- tetragonal ZrTaIr2 (P4/mmm, no. 123), Ru_Ir, sublattice concentration 1/16: AM05 density of states within about 0.4 eV of the Fermi level 0.731 states/eV per atom